DFT results

PBEsol predicts that Al₁₀WTi (space group P312, #149) has a minimum optical phonon frequency ω_min at the Γ point (imaginary modes negative) of 125.2 cm-1.
EAM (force field) gives AlCuNiAg (space group Pmmm, #47) (remark: doubtful: it relaxed to a cell whose proportions differ from the given one's by over 8%) a minimum optical phonon frequency ω_min at the Γ point (imaginary modes negative) of 115.6 cm-1.
rVV10 predicts that C₁₈H₁₀Br₂N₂O₄ (space group P2₁/c, #14) (remark: doubtful: the cell's symmetry or starting geometry may have kept it from a lower structure) has a minimum optical phonon frequency ω_min at the Γ point (imaginary modes negative) of 26.95 cm-1.
PET-OMat-S (machine-learned potential) predicts that Cu7S5SeTe (space group R3m) has a minimum optical phonon frequency ω_min at the Γ point (imaginary modes negative) of 20.15 cm-1.
PBEsol gives Cs₂TeCl₄Br₂ (space group I4/mmm, #139) a minimum optical phonon frequency ω_min at the Γ point (imaginary modes negative) of 28.98 cm-1, a mean high-frequency relative permittivity of 3.655, an orientationally averaged refractive index in the long-wavelength limit of 1.912 and a ne − no of 0.098.
rVV10 gives C2H6Hg2O6S2 (space group C2/c) (at 6 GPa) a minimum optical phonon frequency ω_min at the Γ point (imaginary modes negative) of 19.86 cm-1.
PBEsol gives UKF₆ (space group R-3, #148) a minimum optical phonon frequency ω_min at the Γ point (imaginary modes negative) of 58.26 cm-1.
MACE-MPA-0 (machine-learned potential) gives PbZn4S3Te2 (space group I4/mmm) a minimum optical phonon frequency ω_min at the Γ point (imaginary modes negative) of -128.8 cm-1.
PBEsol gives MgB₂SiN₄ (space group I-42m, #121) a minimum optical phonon frequency ω_min at the Γ point (imaginary modes negative) of 379.9 cm-1, a mean high-frequency relative permittivity of 4.924, an orientationally averaged refractive index in the long-wavelength limit of 2.219 and a ne − no of 0.029.
MACE-MPA-0 (machine-learned potential) gives Ge2STe (space group R3m) a minimum optical phonon frequency ω_min at the Γ point (imaginary modes negative) of 63.60 cm-1.
PET-OMat-S (machine-learned potential) predicts that AlFe₂Cr (space group P4/mmm, #123) has a minimum optical phonon frequency ω_min at the Γ point (imaginary modes negative) of 203.6 cm-1.
PET-MAD-S 1.6 (machine-learned potential) gives RhLaLi₂ (space group Cmcm, #63) a minimum optical phonon frequency ω_min at the Γ point (imaginary modes negative) of 40.59 cm-1.
PET-OMAD-S+D3(BJ) (machine-learned potential) gives CS2 (space group Cmce) (at 4 GPa) a minimum optical phonon frequency ω_min at the Γ point (imaginary modes negative) of 69.71 cm-1.
GAM predicts that Hf2ZnAl (space group Pmmm) has a minimum optical phonon frequency ω_min at the Γ point (imaginary modes negative) of 94.58 cm-1.
MACE-MPA-0 (machine-learned potential) gives MnGe2SSe2 (space group Imm2) a minimum optical phonon frequency ω_min at the Γ point (imaginary modes negative) of -104.1 cm-1.
AM05 predicts that AlLuZnSe₄ (space group I-4, #82) has a minimum optical phonon frequency ω_min at the Γ point (imaginary modes negative) of 60.87 cm-1.